At the r2SCAN level, Pd3PtSe4 [P42/m] shows a heat of formation of -0.39 eV atom⁻¹. At the r2SCAN+rVV10, without spin-orbit coupling, over all directions level, Ag2Al2SeS3 [C2] shows an average electron effective mass of 0.23 m0. According to r2SCAN, a neutral Cu vacancy in KCu2NbS4 [Ama2] has a vacancy-induced Δμ_tot of 0.00 μ_B. At the r2SCAN level, HfFeAl [Amm2] shows a shear modulus of 88 GPa and a Young's modulus of 216 GPa. At the r2SCAN level, Al5C3N [P63/mmc] shows an electronic part of the relative permittivity at the r²SCAN level of 6.52. At the r2SCAN level, a (201)-oriented surface of Ru2IrB2 [P4/mbm] shows a surface energy γ of 2.12 J/m². According to r2SCAN+rVV10, Sc2Al [P63/mmc] has a magnetic moment per atom of 0.26 μB per atom. According to the study of adsorption in HSE06+D4 (starting from r2SCAN's structures), a (110)-oriented surface of Mg2ZnSeS2 [Cmc21] has a ΔE_ads of H (HSE06-D4) of 1.99 eV. At the r2SCAN level, Cu3GaSe4 [I-42m] shows a lowest energy change on exchanging the positions of two dissimilar atoms of 0.13 eV. At the r2SCAN level, Ta2NbW8 [C2/m] shows a compression modulus of 284 GPa. According to r2SCAN+U, Cu9Co3B8O24 [P1] has an atomic volume of 10.0 Å³ per atom. At the r2SCAN level, zircon-type scandium vanadate [I41/amd] shows a degree of elongation of the equilibrium particle shape of 1.28, an ECS flatness of 1, a Wulff area ratio A_{hkl}/A_total for the dominant form of 45 %, a weighted surface energy γ̄ (Wulff shape) of 0.739 J/m², an energy of formation for a particle 5 nanometres in size of -3.078 eV atom⁻¹ and a particle sphericity from the Wulff construction of 0.89.